DFT results

Calculations on orthorhombic ordered InAs₀.₇₅P₀.₂₅ in No. 25 with r2SCAN+rVV10 yield a density ρ of 5.41 g/cm^3, a signed distance to the hull of all other phases (positive above) of 2 meV atom⁻¹ and a cohesive energy of 3.27 eV per atom.
Calculations on Na2CuAs in Cmcm with r2SCAN+rVV10 yield a bulk modulus of 36 GPa.
Calculations on tetragonal Ba₃Hf₂O₇ in No. 139 with the Bethe-Salpeter equation for an X-ray absorption spectrum (on r2SCAN's bands) (remark: at one of O's 3 sites) yield a BSE-calculated cross-section σ at the first peak of the oxygen K-edge NEXAFS spectrum of 2.00 Mb.
Calculations on Ag3SbTe4 in C2/m with r2SCAN+rVV10 yield a photon-energy span of the hyperbolic band of 0.00 eV, a CIELAB chroma of 4, a L* of 81, an a* (CIE 1976 L*a*b*) of -4, a yellowness (b*) of -1 and a smallest principal plasma frequency ħω_p of 3.75 eV.